{"formula": "GaAs (gallium arsenide)", "sg": "F-43m, No. 216", "case": "ordered substitutional alloy with Mg occupying 1/8 of the Ga sites, Ga7MgAs8 (F-43m), uncharged cell, pure shear stress on (111) along [11-2], other stresses zero", "xc": "DFT-r2SCAN", "length of the most stretched Ga–As bond at 35% shear strain [Å]": 2.635}